Calculated properties

We ran r2SCAN+rVV10 on orthorhombic WNi$_{2}$ (Immm, orthorhombic) ((001)-plane biaxial strain: -2%) and found that its density of states within about 0.2 eV of the Fermi energy is 0.548 states/eV per atom, its Fermi-surface average of v$_{F}$ is 4.389 10⁵ m/s, its energy relative to the unstrained structure is 16.23 meV/atom and its mean in-plane stress σ$_{∥}$ (positive = tensile) is -10.99 GPa.